Simulation summary

The initial uptake of HfCl4 after the inhibitor aniline (100 Pa; a layer with a one-molecule gap in each cell wherever it stays) on disordered RuO2 layer on Ru(0001), with 3.8 OH per nm² (a model of ruthenium's native oxide) versus amorphous SiO2 with 4.1 OH per nm² (precursor partial pressure 10 Pa) was studied in transition-state theory on optB88-vdW//r2SCAN+rVV10 (no better than guessing on published processes) (remark: r2SCAN+rVV10 missed its lab check on sticking probabilities; first steps on ideal surfaces, not a film's selectivity; one patch of a glass that a learned potential made; the slab has a lower form; this approach missed its lab check on selectivity; uptake on oxidised Ru may be too high), where its log10(rate on oxidised Ru / rate on SiO2) at 250 °C equals 0.0 and its log10(rate on oxidised Ru / rate on SiO2) at 350 °C equals 0.1.